clean (0001) surface of ruthenium, reaction Hf(NMe2)4 → C8H23HfN4* + H* (by C-H scission; Hf(NMe2)4 = tetrakis(dimethylamido)hafnium) at a full inhibitor layer of pyridine (bound by pyridine → pyridine*; 2.5 per nm²), simulation cell cross-section 1.57 nm² by rev-vdW-DF2//r²SCAN+rVV10 (remark: not checked against measurements; the inhibitors move aside, over an unknown barrier) → adsorbed-product state energy with respect to the isolated reactants 0.04 eV
2×1-reconstructed Si(100) slab with both atoms of every dimer singly F-terminated, surface Si atom (bonded to 3 Si, and to Cl of the adsorbate; 1.5 Å below the adsorbate-free surface's top heavy atom) beside reacted SiHCl3 (split into Cl2FHSi (with F from the slab, with no bond to the surface) and Cl (on Si)), coverage = 0.85/nm2 by r²SCAN on r²SCAN+rVV10 geometries (remark: other products may be lower) → Si Bader charge (ground state) 0.71 e, Bader charge on core-ionised Si, counting the hole's positive charge -0.51 e
rutile O₂Sn [P4₂/mnm, no. 136] by DD-PBE0 on r²SCAN+rVV10 geometries → calculated band gap 3.30 eV [expt.: band gap 3.5 eV (rutile)]
In-substituted rutile TiO₂ with interstitial lithium (8-f.u. supercell, 1 In_Ti, 1 Li_i), lowest in energy of the configurations sampled, zero-stress P1 structure, undistorted rutile axes a ≤ b, monodomain at 0 K with strain held fixed by LDA (remark: the same calculation in r2SCAN+rVV10 missed its lab check; functionals disagree on how polar it is; the cell is polar, so this may be a frozen ferroelectric's response; undoped rutile TiO2 comes out much too soft) → minimum eigenvalue of the total (electronic + ionic) dielectric tensor 81.8, intermediate principal component of the diagonalized static dielectric tensor 110, highest principal value of the static permittivity tensor 225
InGaZnO₄ quenched into the amorphous state at 3 K ps⁻¹, O atom (bonded to 1 Ga and 2 Zn; 3.08 Å from the defect) at an O vacancy (charge 0; the missing O was bonded to 1 In, 1 Ga and 2 Zn; nearest metals Ga at 1.7 Å, Zn at 1.7 Å, In at 2.6 Å, Zn at 2.8 Å and Ga at 3.7 Å) by r²SCAN (remark: such values missed their lab check; a learned potential made the glass) → oxygen-17 quadrupolar coupling C_Q 4.64 MHz, quadrupole asymmetry parameter η 0.75
[La(OH)(H₂O)₇]2+ in water, eight-coordinate dodecahedral, singlet spin state by ωB97M-V/SMD//B3LYP-D4 with no outer waters → IAO charge on La 1.71 e, average IAO charge per water ligand 0.13 e, IAO charge on the hydroxide ligand -0.64 e, IAO charge on the most positive H 0.427 e
[Ce(HO₂)₂(H₂O)₅]⁺ in aqueous solution, distorted tricapped trigonal prismatic, doublet, ligand bound by 2 O and 2 OH, protonated at coordinated O ×2; ligand, in any protonation state: peroxide by B3LYP-D4/C-PCM with no outer waters → bond length r(O-H) at the H bearing the most positive charge 0.971 Å, vibrational ZPE 391.6 kJ mol⁻¹, ligancy of Ce 9
ZnTe [F-43m], Na on Zn's site by HSE06 (remark: not checked against measurements) → most positive stable charge state 0.00 e, lowest stable charge state q -1 e
In-Ga-Zn oxide (amorphous, 1:4:1 metal atomic ratio), O atom (neighbours Ga at 1.91 Å (which has 4 O), Ga at 2.16 Å (5 O), In at 2.21 Å (5 O), In at 2.23 Å (6 O); 3.27 Å from the defect) at an O vacancy (charge +1; the missing O was bonded to 1 In, 2 Ga and 1 Zn; nearest metals In at 2.1 Å, Ga at 2.4 Å, Zn at 2.6 Å, Ga at 2.8 Å and Zn at 3.2 Å) by HSE06 on r²SCAN geometries (remark: a learned potential made the glass; this form is never the stable one in HSE06) → atomic s spin population ρs in the PAW sphere 0.011 electrons, on-site p spin magnetisation within the PAW radius 0.100 electrons
amorphous In-Ga-Zn oxide (In:Ga:Zn = 3:1:1), H on metal at an O vacancy holding two H (charge +2) by HSE06 on r²SCAN geometries (remark: such values missed their lab check, which had only other elements; a learned potential made the glass) → ²H quadrupole coupling e²qQ/h (C_Q), average magnitude over 4 sites 0.056 MHz, smallest ²H NMR quadrupolar coupling magnitude C_Q in a set of 4 sites 0.039 MHz, ²H nuclear quadrupole coupling constant C_Q (absolute value, maximum over 4 sites) 0.063 MHz, spread (1 s.d.) in the absolute value of the nuclear quadrupole coupling constant C_Q of ²H among 4 sites 0.011 MHz
SiO₂(101) (α-cristobalite, single SiOH: 4.9 nm⁻²), Ta atom (in Cl3HTa; bonded to H and 3 Cl, and to 2 O of the surface) of the adsorbed product of the step O-TaCl4* + SiH4 → O-TaHCl3* + SiH3Cl (earlier: TaCl5 binds at O-H and loses Cl as HCl), coverage = 0.61/nm2 by PBEsol ΔSCF on r²SCAN+rVV10 geometries (remark: not checked against measurements; the product may have lower forms; less sure for a transition metal in a compound) → Ta 4f7/2 core-level shift with respect to Ta bound to 5 Cl atoms in gaseous TaCl₅ -1.20 eV
gaseous SiHClBrI⁻, doublet, anion of: bromochloroiodosilane by ωB97X-D3(BJ) → Hirshfeld charge on Si 0.09 e, Hirshfeld charge on H -0.10 e, Hirshfeld charge on Cl -0.24 e, Hirshfeld charge on Br -0.34 e, Hirshfeld charge on I -0.40 e, Hirshfeld spin population ρ_spin(Si) 0.48
amorphous Al2O3 with 7.2 OH per nm², MoO2Cl2 adsorbed on a full inhibitor layer of benzenethiol (bound by PhSH + OH* → C6H5S* + H2O; 2.7 per nm²), less one molecule per cell,, 1.11 nm² cell by rev-vdW-DF2//r²SCAN+rVV10 (remark: not checked against measurements; one patch of a glass that a learned potential made; the slab has a lower form) → adsorption energy of the intact molecule, negative when bound -1.19 eV
zinc-blende GaP, P monovacancy (VP), charge +2, spin 1/2, about C3v symmetry, nucleus: Ga with 3 P at 2.31 Å, 4.32 Å from the atom with the most spin by HSE06 (remark: this charge is never the stable one) → spin-up minus spin-down electron count in the atom's Voronoi cell 0.149 electrons, s contribution to the site's PAW-sphere spin magnetisation 0.004 electrons, spin-up minus spin-down p occupation in the atom's PAW sphere 0.058 electrons, integrated d spin density inside the atomic PAW sphere 0.002 electrons
Sm substituting for Hf at the 180° domain wall on (010) in ferroelectric orthorhombic (Pca2_1) Hf₀.₅Zr₀.₅O₂, with tetragonal displacements inverted across the wall and no slip of the polar layers, giving local Pbca order, alternating cation planes normal to c, charge state -1, defect occupying (0, 0, 0) in reduced coordinates of the nonpolar parent, 53 Å² of wall per defect by r²SCAN on r²SCAN+rVV10 geometries (remark: not checked against measurements; uncorrected for its images' field, which can attract the wall) → defect binding energy at the domain wall, where positive values favor binding 0.059 eV, magnitude of ΔE between the domains on either side of the wall 0.000 eV
In-Ga-Zn oxide (amorphous, 4:2:3 metal atomic ratio), Ga atom (bonded to 4 O; 2.96 Å from the defect) at interstitial H (charge -1; as H on metal; nearest metals In at 1.7 Å, In at 2.1 Å, Zn at 2.9 Å, Ga at 3.0 Å and In at 3.1 Å) by r²SCAN (remark: not checked against measurements; a learned potential made the glass; usually not the lowest form at this charge; without the cell's charged background, about 0.2 eV higher per unit of positive charge; with the core hole its sign may differ) → ΔEB(Ga 1s, initial state) with respect to the pristine-film Ga average -0.16 eV, Ga 1s binding energy shift without final-state effects, relative to the same atom in the absence of the defect -0.07 eV
first intermediate in the aqueous oxidation of the Ge-Si bond of Ge(SiH3)3-SiH3 (a cluster model of SiGe) by HO2⁻, 3 further explicit waters, etchant at 1 mol/L, multistep oxidation; at this point: with the bond whole by B3LYP-D4/C-PCM → Ge–Si_LG distance (LG: leaving group) 2.911 Å
gaseous MoCl3Br, name: bromotrichloromolybdenum by ωB97X-D3(BJ) → centre-to-ligand Mo–Cl distance 2.222 Å, distance between Mo and Br 2.363 Å, bond angle ∠(Br–Mo–Cl) 109 degrees, angle between two Mo–Cl bonds 110 degrees
MoOI3 adsorbed on Si-terminated hexagonal MoSi2(10-11) by RPBE//rev-vdW-DF2 (remark: the same calculation in rev-vdW-DF2 missed its lab check on binding energies; the surface itself rearranges) → ΔG of adsorption at 200 °C and a pressure of 10 Pa, harmonic adsorbate model -0.06 eV, ΔG of adsorption at 300 °C and a pressure of 10 Pa, harmonic adsorbate model 0.26 eV, ΔG of adsorption at 400 °C and a pressure of 10 Pa, harmonic adsorbate model 0.57 eV
a free-standing (001) film of 6 cation layers cut from polar orthorhombic (Pca21) HfO2, polar axis c, with 1 × (NH2⁻ added on the positive face and H⁺ added on the negative face) per 26 Å² cell by r²SCAN+rVV10 (remark: not checked against measurements) → normalised mid-film polar displacement δ/δ_bulk along the bulk displacement direction 110 %, in-plane cation–anion polar displacement magnitude δ∥ at the film center 0.009 Å, polar displacement of cations relative to anions at the film center, toward the positive surface 0.316 Å
pristine molybdenum (110) substrate, surface Mo atom (bonded to 10 Mo, and to N of the adsorbate; 0.1 Å above the adsorbate-free surface's top heavy atom; one of 2 alike) beside intact adsorbed NH2, coverage = 0.89/nm2 by PBEsol ΔSCF on r²SCAN+rVV10 geometries → Mo 3d5/2 core-level binding energy relative to EF (calibrated against one experimental peak) 227.80 eV, XPS chemical shift of Mo 3d5/2 from the substrate component -0.10 eV
O vacancy close to the o-Hf₀.₅Zr₀.₅O₂(100)/a-SiO₂ heterointerface, 5.0 Å into the amorphous SiO2 from interface 1, total charge 0, reaction: Si-Si + H2O → Si-OH + H-Si by HISS (remark: one path at one site in one model; may include a change elsewhere in the stack; the start differs between HSE06 and r2SCAN; not checked against measurements) → forward activation energy 1.57 eV
ZB AsGa, Cu interstitial defect (Cuᵢ), charge state +1, free-carrier scattering neglected, defect concentration 1 × 10²⁰ cm⁻³ by r²SCAN + T-matrix and Boltzmann transport (remark: this method missed its lab check on dopants that give free carriers; the defect's scattering is probably a little low; rough, as an atom is too loosely held to be harmonic) → lattice thermal conductivity κL at 300 K for a boundary mean free path of 20 nm 5.77 W/m·K, lattice thermal conductivity κL at 300 K for a boundary mean free path of 100 nm 11.4 W/m·K, lattice thermal conductivity κL at 300 K for a boundary mean free path of 1000 nm 19.4 W/m·K
bare TiN(100) versus amorphous SiO₂ with 4.1 OH per nm², initial uptake of MoOF4 after the inhibitor acetylacetone (enol) (100 Pa; a layer with a one-molecule gap in each cell wherever it stays), 10 Pa precursor partial pressure by transition-state theory on optB88-vdW//r²SCAN+rVV10 (no better than guessing on published processes) (remark: r2SCAN+rVV10 missed its lab check on sticking probabilities; first steps on ideal surfaces, not a film's selectivity; one patch of a glass that a learned potential made; the slab has a lower form; this approach missed its lab check on selectivity; uptake on TiN(100) may be too high) → log10 of the uptake rate on TiN(100) over that on SiO₂ at 250 °C 0.1, log10 of the uptake rate on TiN(100) over that on SiO₂ at 400 °C 0.8, log10 of the uptake rate on TiN(100) over that on SiO₂ at 550 °C 1.5
hexagonal lanthanum rhodium boride LaRh₃B₂ [P6/mmm, no. 191], r2SCAN-relaxed structure by LAK → specific Sharvin conductance, (0001) plane 1.08 ×10¹⁵ S/m², specific Sharvin conductance, (101̄0) plane 0.415 ×10¹⁵ S/m², specific Sharvin conductance, (112̄0) plane 0.419 ×10¹⁵ S/m², specific Sharvin conductance, (101̄1) plane 0.938 ×10¹⁵ S/m²
HfF₄ in amorphous form, reaction Hf(hfac)3* + F* + Hhfac(g) → Hf(hfac)4* + HF(g) at a top Hf atom (originally bonded to 6 F), 1.39 nm^2 surface supercell by RPBE//r²SCAN+rVV10 (remark: not checked against measurements; a state may be metastable; crowded by its periodic images; includes a rearrangement of the surface; one site of one small amorphous model) → reaction energy of the ligand's uptake 0.63 eV
β-Si3N4 [P63/m], interstitial Pt, charge 0, atom: Si with 4 N at 1.74 to 1.77 Å, 2.7 Å from the defect by HSE06 ΔSCF on r²SCAN geometries (remark: such values missed their lab check; the frozen core may make Si's shifts 10 to 20% too large) → Si 2p core-electron binding energy shift (ΔCEBE) relative to the pristine lattice 0.07 eV
Si substituting for Ni at the coincidence interface of NiAl(110) with bcc Ta(110), A = 0.70 nm² per solute, coincidence lattice of 2:3 surface meshes, azimuthal rotation 0°, Ta strained by 0.1% and 0.1% by RPBE (remark: the same calculation in r2SCAN missed its lab check; an idealized interface, with no sites tried inside the Ta; a lower, rearranged form isn't counted; the conductor would break within itself first) → Rice-Wang strengthening energy per solute atom (positive = strengthening, negative = embrittling), solute remaining on the Ta surface -0.37 eV
hydrogen-occupied oxygen vacancy (one H) in a-In-Ga-Zn-O, metal atomic ratio In:Ga:Zn = 1:1:2, no. of sampled sites that can trap electrons: 24, Fermi level position: CBM by HSE06 (remark: a learned potential made the glass; not checked against measurements) → proportion of sites with a stable charge of +1 100 %
fully strained Al₀.₂₅Ga₀.₇₅N on (0001) GaN, N atom (bonded to 1 Al at 1.90 Å and 3 Ga at 1.96 Å; 1.0 Å into the Al0.25Ga0.75N from the interface at the Ga face (0001) of GaN) in a stack by PBEsol ΔSCF on HSE06 geometries (remark: atoms' shifts narrowly missed their lab check; one small model of the interface; the alloy is an ordered stand-in; includes this model's interface dipole) → N 1s BE shift (reference: mean peak position inside the GaN) -0.01 eV, N 1s BE shift due to initial-state effects, relative to the average BE inside the GaN -0.13 eV, final-state part of the N 1s CLS (vs. GaN interior mean) 0.12 eV
hydroxylated tetragonal SrTiO3(001), SrO-ended, with 3.3 OH that bridge two Sr and 3.3 lattice OH per nm², etch step *Sr + *OH + HF(g) + H2O(g) → *Sr-F + H2O(g) + H2O(g) (HF turning OH into H2O, with H2O as the proton's relay, with its F going to Sr), 1.21 nm² cell by r²SCAN+rVV10 (remark: not checked against measurements; the surface is metastable, as it has a lower form) → E_coads of both molecules before reaction (negative if bound) -1.67 eV, reaction energy at infinite separation of both reactants and products -0.80 eV, energy of the adsorbed products relative to the separated reactants, before desorption -2.53 eV, total desorption energy of both volatile products 1.73 eV
the reaction SiF3CH3* → SiF2CH3* + F* on W(110) by optB88-vdW//rev-vdW-DF2 (remark: the same calculation in rev-vdW-DF2 missed its lab check; DFT didn't follow the whole path) → activation barrier relative to the adsorbed reactant 0.37 eV, ETS − E(gas-phase reactant) -0.02 eV